Simulation summary

tetragonal SrTiO3 (I4/mcm), La on Sr's site next to a vacancy of Ti, charge -3, atom: Sr with 12 O at 2.52 to 3.05 Å, 3.2 Å from the defect by PBEsol ΔSCF on r2SCAN geometries (remark: such values missed their lab check, which had only other elements) → core-level Sr 3d binding-energy shift (relative to the perfect crystal) 0.09 eV